DFT results

[PBEsol] Mn4CoGe (Cmmm) (remark: doubtful): DOS near EF (about ±0.2 eV) = 1.104 states/eV per atom, spin polarization near EF = -20.57 %, largest on-site spin moment = 1.916 Bohr magnetons
[r2SCAN-L] ZrMo2S8 (C2/m): DOS near EF (about ±0.4 eV) = 0.203 states/eV per atom
[r2SCAN] Fe5Al2 (R-3m): DOS near EF (about ±0.2 eV) = 0.625 states/eV per atom, spin polarization near EF = -45.18 %, largest on-site spin moment = 2.561 Bohr magnetons
[r2SCAN] Sn3Ge12Pb (P3m1), -1% uniaxial strain parallel to [11-20]: cell volume per atom = 26.0 Å³ per atom
[PBEsol] B1 hafnium carbide: cell volume per atom = 12.3 Å³ per atom
[r2SCAN] Zr4CoNi3Ge4 (I-42m): cell volume per atom = 15.7 Å³ per atom
[HSE06] Fe3CoPdIr (P3m1): DOS near EF (about ±0.2 eV) = 0.445 states/eV per atom, spin polarization near EF = -52.88 %, largest on-site spin moment = 3.389 Bohr magnetons
[PBEsol] La3AsS3 (P21/m), +0.8% uniaxial strain parallel to [001]: strain energy Es = 0.404 meV per atom, σ (uniaxial, tension positive) = 0.581 GPa
[PBEsol] MgLa3O (Pm-3m), +2% uniaxial strain along [001]: calculated band-gap energy = 0.00 eV
[mBJ] Be2Cd3SSe4 (I-4m2), (001)-plane biaxial strain: +3%, cell clamped out of plane: hole effective mass (harmonic mean over directions) = 0.521 mₑ
[HISS] Fe3Rh4Si (I4/mmm): magnetization M = 0.00 μB per atom
[rVV10] C8H32B6CrO2 (P21/c), under 1.5 GPa pressure (remark: not the ground state; doubtful: the cells may be in different spin or electronic states, so their differences needn't come from the stated change): effective mass of electrons = 8.10 mₑ
[MS1] Ca2Co2SiN (Immm) (remark: doubtful: it includes the strain energy of another functional's geometry): ΔHf = -0.47 eV atom⁻¹
[EAM (force field)] Mo5CoPd3Pt (Pmm2): cell volume per atom = 15.8 Å³ per atom
[r2SCAN-L] TaTi2S2Se4 (P3m1): DOS near EF (about ±0.2 eV) = 0.357 states/eV per atom
[r2SCAN] Hf2Zr2N3 (R3m), +1.6% uniaxial strain parallel to [0001]: a = 3.195 Å, lattice parameter c = 32.34 Å, density = 10.13 g/cm³, mean nearest-neighbour (NN) spacing = 2.264 Å, d_min(N–first shell) = 2.225 Å, maximum distance from N to its first-shell neighbors = 2.310 Å